Simulation summary

CdHg2Zn5Te8 (Pm, monoclinic) by PBE0@PBE => calculated min. direct gap 2.173 eV
rock-salt HfN (Fm-3m) by DFT (LDA) (remark: without LO-TO splitting) => highest-frequency Γ mode without LO–TO splitting 524 cm-1
In8P5As3 (Pm) by r2SCAN+rVV10 (remark: doubtful: it includes the strain energy of another functional's geometry) => formation energy per atom -0.33 eV/atom
lithium tellurite (Cc, monoclinic), ε_biax = +1% in the (100) plane, all other strains zero by DFT (PBE) (remark: doubtful) => harmonic average of the effective mass of holes over crystal directions 2.270 m0